compound & space group & theory & heat of formation [eV per atom] \\
\hline
Pt₃Ti₃Ge₂Si & I4̄m2 & PET-OMat-S+D3(BJ) (machine-learned potential) & -0.9 \\